## Ni3Pd5Se2 (space group P1)
r²SCAN results
remark: the magnetic order is undecided
maximum magnetic moment on an individual atom: 0.16 μ_B
μ_0M_s: 0.04 T
magnitude of the spin polarization at the Fermi level: 11 %
magnetic energy difference ΔE = E_other − EFM (lowest-energy other order): 0.0 meV per magnetic atom

## Ba3RuO5 (space group Pnma)
r²SCAN results
maximum magnetic moment on an individual atom: 1.88 μ_B
μ_0M_s: 0.00 T
magnetic energy difference ΔE = E_other − EFM (lowest-energy other order): -27 meV per magnetic atom

## lammerite (Cu3(AsO4)2) (space group P21/c)
r2SCAN+U results
maximum magnetic moment on an individual atom: 0.74 μ_B
μ_0M_s: 0.00 T
magnetic energy difference ΔE = E_other − EFM (lowest-energy other order): -10 meV per magnetic atom

## Mg4VO5 (space group R-3m)
HSE results
maximum magnetic moment on an individual atom: 2.17 μ_B
μ_0M_s: 0.00 T
magnetic energy difference ΔE = E_other − EFM (lowest-energy other order): -295 meV per magnetic atom

## Ba6Ni3Sc2IrO18 (space group P3m1)
r2SCAN+U results
maximum magnetic moment on an individual atom: 1.05 μ_B
μ_0M_s: 0.00 T
magnetic energy difference ΔE = E_other − EFM (lowest-energy other order): -20 meV per magnetic atom

## Gd2Zn2O5 (space group Pbcn)
r²SCAN results
maximum magnetic moment on an individual atom: 6.82 μ_B
μ_0M_s: 0.00 T
magnetic energy difference ΔE = E_other − EFM (lowest-energy other order): -4 meV per magnetic atom

## Mn2Pt (space group Immm)
r²SCAN results
maximum magnetic moment on an individual atom: 3.93 μ_B
μ_0M_s: 0.00 T
magnitude of the spin polarization at the Fermi level: 0.00 %
magnetic energy difference ΔE = E_other − EFM (lowest-energy other order): -316 meV per magnetic atom

## Fe3Co4In (space group Im-3m)
r²SCAN results
maximum magnetic moment on an individual atom: 3.10 μ_B
μ_0M_s: 1.76 T
magnitude of the spin polarization at the Fermi level: 78 %
magnetic energy difference ΔE = E_other − EFM (lowest-energy other order): 180 meV per magnetic atom

## Sr7Al2Ti4V2As2O17 (space group I4/mmm)
r²SCAN results
maximum magnetic moment on an individual atom: 1.42 μ_B
μ_0M_s: 0.00 T
magnetic energy difference ΔE = E_other − EFM (lowest-energy other order): -127 meV per magnetic atom

## NbMoO4 (space group Pca21)
r2SCAN+U results
maximum magnetic moment on an individual atom: 1.57 μ_B
μ_0M_s: 0.00 T
magnetic energy difference ΔE = E_other − EFM (lowest-energy other order): -60 meV per magnetic atom

## MnPoO3 (space group Ibca)
r2SCAN+U results
maximum magnetic moment on an individual atom: 4.27 μ_B
μ_0M_s: 0.00 T
magnetic energy difference ΔE = E_other − EFM (lowest-energy other order): -12 meV per magnetic atom

## tau-Ti3Co20B6
r²SCAN results
maximum magnetic moment on an individual atom: 1.52 μ_B
μ_0M_s: 0.95 T
magnitude of the spin polarization at the Fermi level: 24 %
magnetic energy difference ΔE = E_other − EFM (lowest-energy other order): 62 meV per magnetic atom
observed: Ti3Co20B6 (phase not stated): saturation moment per atom = 0.469 μB (4.2 K, at 1.8 T)

## TiW2O6 (space group P21/c)
r2SCAN+U results
maximum magnetic moment on an individual atom: 0.95 μ_B
μ_0M_s: 0.00 T
magnetic energy difference ΔE = E_other − EFM (lowest-energy other order): -3 meV per magnetic atom

## TcTe2O6 (space group I4cm)
HSE results
maximum magnetic moment on an individual atom: 1.47 μ_B
μ_0M_s: 0.00 T
magnetic energy difference ΔE = E_other − EFM (lowest-energy other order): -323 meV per magnetic atom

## FeCoAl3 (space group P4mm)
r²SCAN results
maximum magnetic moment on an individual atom: 0.81 μ_B
μ_0M_s: 0.01 T
magnitude of the spin polarization at the Fermi level: 7 %
magnetic energy difference ΔE = E_other − EFM (lowest-energy other order): -696 meV per magnetic atom

## HfMo2Mn (space group P1)
r²SCAN results
maximum magnetic moment on an individual atom: 3.91 μ_B
μ_0M_s: 0.00 T
magnitude of the spin polarization at the Fermi level: 0.00 %
magnetic energy difference ΔE = E_other − EFM (lowest-energy other order): -180 meV per magnetic atom